Calculated properties

polar orthorhombic (Pca21) Hf0.5Zr0.5O2 with Er on 6.25% of the cation sites and compensating vacancies on 1.56% of the O sites, (001) film at +2% biaxial strain, one quasi-random Hf15Zr15Er2O63 cell, uniform polarization reversal with oxygen crossing the cation planes, through Pbcm
functional: LDA
remark: not checked against measurements
ΔEsw (switching barrier): 143.3 meV per formula unit
relative energy of the reversed state (initial state = 0, dopants not redistributed): 3.5 meV per formula unit
½ΔP on switching, c-axis component: 67.0 μC/cm2

amorphous InGaZnO_x (In/Ga/Zn molar ratio 2/1/1), O atom (bonded to 1 Ga and 3 Zn; 3.04 Å from the defect) at an O vacancy (charge +2; the missing O was bonded to 1 In, 2 Ga and 1 Zn; nearest metals Ga at 2.1 Å, Ga at 2.3 Å, In at 2.7 Å, Ga at 3.0 Å and Zn at 3.0 Å)
functional: r²SCAN
remark: such values missed their lab check; a learned potential made the glass; includes a lasting rearrangement of the glass
¹⁷O C_Q: 3.16 MHz
asymmetry parameter of the nuclear quadrupole interaction: 0.69

bare (100)-oriented TiN surface, ordered monolayer of the alkyne C8H6 (R-C≡CH → RCC* + ½ H2, R = phenyl), 1-molecule cell, 3.74 molecules/nm²
functional: BEEF-vdW on rev-vdW-DF2 geometries
remark: this kind of calculation missed its lab check; such changes were mostly too negative
coating-induced work function change: 1.15 eV

trivalent Si center back-bonded to two Si atoms and one O atom near the Si(001)/HfSiO4 interface, 0.6 Å into the Si from interface 2, the lower (001) face of Si against HfSiO4, total charge +1, reaction: Si-H → bare Si + H in a nearby bond
functional: r²SCAN
remark: one path at one site in one model; the products have a lower arrangement; only H's modes are counted; the same calculation in HSE06 missed its lab check
ZPE correction to Ea,fwd with ordinary hydrogen (protium): -0.064 eV
ZPE correction to the forward barrier (D): -0.045 eV
ZPVE correction to the reverse reaction barrier with H: -0.051 eV
ZPVE correction to the reverse reaction barrier with D: -0.036 eV
change in reaction energy due to zero-point energy, for hydrogen: -0.013 eV
zero-point energy correction to the reaction energy, with deuterium: -0.009 eV

the reaction Ru(Me-amd)2(CO)2* → Ru(CH3NC(CH3)NCH2)(Me-amd)(CO)2* + H* on Ru(10-15) precovered with 5.9 Al per nm², 1.69 nm² cell, Me-amd: N,N'-dimethylacetamidinate
functional: harmonic transition-state theory on optB88-vdW//rev-vdW-DF2
remark: the same calculation in rev-vdW-DF2 missed its lab check on clean surfaces' barriers; may be too fast, as any rise to the separated fragments isn't counted
log10 of the rate constant of the forward reaction in s⁻¹ at 200 °C: 6.5
log10 of the rate constant of the forward reaction in s⁻¹ at 300 °C: 7.8
log10 of the rate constant of the forward reaction in s⁻¹ at 400 °C: 8.8
common logarithm of the reaction probability per molecule striking the surface from the gas at 300 °C: 0.0

hydroxylated MgO(111) with 13.1 μ-OH per nm², etch step *Mg + *OH + HI(g) → *Mg-I + H2O(g) (HI turning OH into H2O), in-plane cell area of 0.91 nm²
functional: r2SCAN+rVV10
ZPE(separated products) − ZPE(separated reactants): 0.08 eV

sphalerite (ZnS), substitutional Sb on the Zn site (Sb_Zn)
functional: HSE
remark: a further charge may be stable
lowest stable defect charge state: -1 e

gaseous Mo(NH2NH)Br3
functional: PW6B95-D3(BJ)//ωB97X-D3(BJ)
remark: the singlet is spin-contaminated, so the true gap may be twice this
E(singlet) − E(triplet): 30.4 kJ/mol

gaseous MoO2Cl(NEtMe), name: chloro(ethylmethylamido)dioxomolybdenum
functional: binary-encounter-Bethe (BEB) theory on G0W0 levels//ωB97X-D3(BJ)
remark: not checked against measurements
total EI cross section (10 eV): 0.0215 Å²
total EI cross section (12 eV): 0.379 Å²
total EI cross section (15 eV): 2.26 Å²
total EI cross section (20 eV): 6.91 Å²
total EI cross section (30 eV): 13.8 Å²
total EI cross section (50 eV): 19.8 Å²

amorphous In-Zn oxide (In:Zn = 1:3), In atom (with a share of the trapped electrons; neighbours O at 2.14, 2.16, 2.17 and 2.22 Å; nearest metal In at 2.93 Å; 1.98 Å from the defect) at an O vacancy (charge 0; the missing O was bonded to 2 In and 1 Zn; nearest metals In at 2.0 Å, In at 2.1 Å, Zn at 2.6 Å, Zn at 2.8 Å and Zn at 3.4 Å)
functional: LAK on r2SCAN geometries
remark: such values missed their lab check, which had only other elements; a learned potential made the glass; it may ionize in a larger cell
C_Q(¹¹⁵In): 161 MHz
asymmetry parameter of the nuclear quadrupole interaction: 0.60

ZrB2 in P6/mmm, Rh migration by the vacancy mechanism, on Zr's site, paired with a vacancy of Zr
functional: PBEsol on r2SCAN geometries
remark: not checked against measurements; activation energies built on it missed their lab check
in-plane migration barrier, (001) plane: 4.88 eV
highest saddle-point energy for solute jumps, relative to the most stable solute–vacancy pair: 2.67 eV

the gas-phase ion-pair formation e⁻ + CoCp(SMe2) → CoCp⁻ + Me2S⁺ + e⁻
functional: r2SCAN-D4//ωB97X-D3(BJ)
remark: not checked against measurements; a structure keeps a stray imaginary mode
thermochemical threshold at 0 K: 9.10 eV

gaseous CrF5, name: chromium pentafluoride
functional: r2SCAN-D4//ωB97X-D3(BJ)
remark: not checked against measurements; this method's vertical and adiabatic electronic energies are in an impossible order, so at least one is poor
vertical ionization potential: 12.00 eV

amorphous In-Ga mixed oxide with a molar In-to-Ga ratio of 1:1, O atom (bonded to 3 In and 1 Ga; 3.20 Å from the defect) at an O vacancy holding one H (charge +1; as H on metal; the missing O was bonded to 1 In and 2 Ga; nearest metals Ga at 1.6 Å, In at 2.2 Å, Ga at 2.8 Å, In at 3.4 Å and Ga at 3.6 Å)
functional: LAK on r2SCAN geometries
remark: such values missed their lab check; a learned potential made the glass; includes a lasting rearrangement of the glass
¹⁷O C_Q: -2.25 MHz

Pd(111) with 1.0×10¹⁴ Cl/cm² on its terrace, etch step *PdCl + *Cl → PdCl2(g) (the Pd is an adatom, and takes Cl from the terrace), cell area 1.05 nm²
functional: r2SCAN+rVV10
remark: r2SCAN+rVV10's magnetism here may be an artefact
Pd-Cl separation at the saddle point (bond formed in the reaction): 3.10 Å
Pd–Cl separation at the saddle point (shortest of 3 bonds broken in the reaction): 2.60 Å
Pd–Cl separation at the saddle point (longest of 3 bonds broken in the reaction): 4.69 Å
lower bound on the imaginary frequency of the transition state: 62 cm-1

dissociation of adsorbed AlH(CH3)2F into adsorbed Al(CH3)2F and H on the Al/Ru-terminated RuAl(110) surface
functional: harmonic transition-state theory on optB88-vdW//rev-vdW-DF2
remark: the same calculation in rev-vdW-DF2 missed its lab check on barriers; the saddle has no imaginary mode on a rigid slab; the saddle is mainly another motion than the bond's breaking
log10 of the rate constant of the forward reaction in s⁻¹ at 200 °C: 12.3
log10 of the rate constant of the forward reaction in s⁻¹ at 300 °C: 12.3
log10 of the rate constant of the forward reaction in s⁻¹ at 400 °C: 12.3
log10(k_rev/s⁻¹) at 300 °C, per site at unit coverages: 6.6

amorphous InGaZnO_x (In/Ga/Zn molar ratio 2/3/1), O atom (bonded to 2 In, 1 Ga and 1 Zn at 1.93 to 2.40 Å), defect-free, melt-quenched sample 7
functional: r²SCAN
remark: such values missed their lab check; a learned potential made the glass
¹⁷O C_Q: -2.27 MHz
asymmetry parameter of the nuclear quadrupole interaction: 0.75

vitreous Zn2SiO4, reaction Zn-O + HF → Zn-F + H-O of one molecule with one Zn-O bond, one typical site with d(Zn–O) = 1.95 Å, CN(attacked Zn) = 4 O, CN(leaving O) = 1 Si + 2 Zn, angles at O = 109° and 135° to this bond
functional: r2SCAN+rVV10
remark: this method missed its lab check on reaction energies; a learned potential made the glass; other bonds change too; the search is unsure in glasses with a metal; the attacked bond doesn't fully break
reaction free energy ΔG (T = 25 °C, p = 1 bar for each gas): 0.77 eV
reaction free energy ΔG (T = 400 °C, p = 1 bar for each gas): 1.37 eV
reaction free energy ΔG (T = 900 °C, p = 1 bar for each gas): 2.15 eV

gaseous ZnF(OH), name: fluoro(hydroxo)zinc
functional: G0W0@ωB97X-D3(BJ)//ωB97X-D3(BJ)
binding energy of occupied level 1 counted down from the HOMO, degenerate levels counted once: 11.8 eV

O vacancy with 2 N in place of 2 O beside it near the interface of orthorhombic Hf0.5Zr0.5O2(100) on amorphous SiO2, offset 0.3 Å from interface no. 1 toward the interior of the orthorhombic Hf0.5Zr0.5O2
functional: HSE
remark: one site in one model; the defect moves or rebonds away from this site; this method missed its lab check
14N isotropic hyperfine interaction at the main spin-bearing atom, charge state +5: 68.9 MHz

adlayer of cod on Al/Cu-terminated θ-CuAl2(101), 1.41 nm² cell, cod: 1,5-cyclooctadiene
functional: rev-vdW-DF2
work function at an adsorbate density of 2.8 nm⁻²: 4.30 eV
average Bader charge per adsorbate at a coverage of 2.8 nm⁻²: -1.01 e
work function at an adsorbate density of 3.6 nm⁻²: 4.06 eV
average Bader charge per adsorbate at a coverage of 3.6 nm⁻²: -0.94 e

amorphous-phase InGaZnO4, O atom (bonded to 1 Ga and 3 Zn; to 1 Ga and 2 Zn without the defect; 2.62 Å from the defect) at an O vacancy with one H 4.1 Å away (charge -1; as H on metal; the missing O was bonded to 2 Ga and 1 Zn; the metals nearest to the vacant site are In at 2.0 Å, In at 2.1 Å, In at 2.4 Å, Ga at 2.8 Å and Ga at 3.5 Å)
functional: r²SCAN
remark: such values missed their lab check; a learned potential made the glass; it may ionize in a larger cell; metals trap two of the electrons, and in HSE06 such forms are almost never as stable as charge +1; the sign means little, as η is near 1
¹⁷O C_Q: -2.48 MHz
asymmetry parameter of the nuclear quadrupole interaction: 0.93

the aqueous cleavage of the Al-N bond of AlCl2(H2O)-NHAl(OH)2(H2O) (a cluster model of AlN) by HCl, 3 further explicit waters, etchant at 1 mol/L, its parts already together, a path on which the metal first binds the new group
functional: ωB97M-V/C-PCM//B3LYP-D4
remark: this method missed its lab check; a structure keeps a stray imaginary mode; the metal has fewer neighbors than in many solids, so may react far more easily than its film; the metal may hold too few waters; ωB97M-V's barriers on metals are below measured ones; forms with a further bridge, which can be much lower, were left out
Gibbs free energy barrier at 25 °C (largest rise from the reactants or any preceding minimum): 74.0 kJ/mol
log10 k (Eyring, per bond, k in s⁻¹, 25 °C, 1 M preassociated etchant): -0.2

WF6 on alpha-cristobalite SiO2(101) bearing 4.9 surface OCH3 groups per nm², molecular adsorbate, areal density 0.61 nm⁻²
functional: r2SCAN+rVV10
remark: not checked against measurements
energy of adsorption, negative when adsorption is favorable: -0.37 eV